KYb(C2O4)2·4H2O in No. 15 | r2SCAN+rVV10 | splitting between the top valence band and the next same-spin band 0.05 eV